Simulation summary

## elementary step TaI5* → TaI4* + I* on TaSi2(10-12) (Si termination) with CH3 pre-adsorbed at 6.5 per nm², A = 1.53 nm²
harmonic transition-state theory on RPBE//rev-vdW-DF2 results
remark: the surface itself rearranges; any barrier to entering the layer is left out; may be too fast, as any rise to the separated fragments isn't counted
log10 of the reaction probability per collision from the gas (300 °C, if the layer doesn't block it): -10.8

## Mo(C6H6)2(a) → Mo(C6H6)(a) + C6H6(a) on Mo(321) precovered with 6.6 × 10¹⁴ CO/cm², A = 1.67 nm²
harmonic transition-state theory on rev-vdW-DF2 results
remark: this method missed its lab check on clean surfaces' barriers; the saddle has no imaginary mode on a rigid slab; a lower path may have been missed; may be too fast, as any rise to the separated fragments isn't counted
log10 of the reaction probability per collision from the gas (300 °C, if the layer doesn't block it): 0.0

## the reaction SiH3CH3* → SiH2CH3* + H* on Si-terminated tetragonal MoSi2(112) precovered with 6.5 Br per nm², 1.24 nm² cell
harmonic transition-state theory on r2SCAN+rVV10//rev-vdW-DF2 results
remark: the same calculation in rev-vdW-DF2 missed its lab check on clean surfaces' barriers; the layer has a lower arrangement that the search missed; the surface itself rearranges; the layer rearranges into a higher form than its reference, and a lower one may exist
log10 of the reaction probability per collision from the gas (300 °C, if the layer doesn't block it): -11.3

## elementary step Si3H8* ⟶ SiH3SiH2* + SiH3* on NbSi2(10-12) (Si termination) precovered with 3.9 N(CH3)2/nm², A = 1.53 nm²
harmonic transition-state theory on rev-vdW-DF2 results
remark: this method missed its lab check on clean surfaces' barriers; the surface itself rearranges; the layer rearranges into a higher form than its reference, and a lower one may exist; any barrier to entering the layer is left out; only an estimate, as no saddle converged
log10 of the reaction probability per collision from the gas (300 °C, if the layer doesn't block it): -9.5

## reaction Ir(EtCp)(chd)* → Ir(chd)* + (EtCp)* on Ir(111) precovered with 3.7 NH per nm², 1.61 nm² cell, chd: 1,3-cyclohexadiene
harmonic transition-state theory on r2SCAN+rVV10//rev-vdW-DF2 results
remark: the same calculation in rev-vdW-DF2 missed its lab check on clean surfaces' barriers; the layer has a lower arrangement that the search missed; the search may have missed a lower arrangement of the layer; any barrier to entering the layer is left out; DFT didn't follow the whole path; the saddle is mainly another motion than the bond's breaking; may be too fast, as any rise to the separated fragments isn't counted
log10 of the reaction probability per collision from the gas (300 °C, if the layer doesn't block it): -2.7

## reaction AlH3(N(CH3)3)* → AlH3* + N(CH3)3* on Al-terminated RuAl(100) precovered with 22.3 Ru per nm², A = 1.07 nm²
harmonic transition-state theory on rev-vdW-DF2 results
remark: this method missed its lab check on clean surfaces' barriers; the layer has a lower arrangement that the search missed; the program warned about an electronic state; the layer is metastable; may be too fast, as any rise to the separated fragments isn't counted
log10 of the reaction probability per collision from the gas (300 °C): 0.0

## PtF6* → PtF5* + F* on Si-terminated PtSi(011) (b < a < c) with 5.7 Cl nm⁻² preadsorbed, A = 1.58 nm²
harmonic transition-state theory on RPBE//rev-vdW-DF2 results
remark: the surface itself rearranges; the layer rearranges into a higher form than its reference, and a lower one may exist; any barrier to entering the layer is left out; no saddle, as the path falls straight to the products; may be too fast, as any rise to the separated fragments isn't counted; further bonds break past the saddle
log10 of the reaction probability per collision from the gas (300 °C, if the layer doesn't block it): 0.0

## the reaction RuCp2* → Ru(Cp)* + (Cp)* on Ru(10-15) precovered with 8.9 CO per nm², 1.69 nm² cell
harmonic transition-state theory on rev-vdW-DF2 results
remark: this method missed its lab check on clean surfaces' barriers; the saddle has no imaginary mode on a rigid slab; any barrier to entering the layer is left out; may be too fast, as any rise to the separated fragments isn't counted
log10 of the reaction probability per collision from the gas (300 °C, if the layer doesn't block it): -0.2